- gas-phase dissociation Ru(acac)(cod)⁺ → Ru(cod)⁺ + acac, acac: acetylacetonato, cod: 1,5-cyclooctadiene: ωB97M-V//ωB97X-D3(BJ) (remark: not checked against measurements) fragmentation energy at 0 K 3.86 eV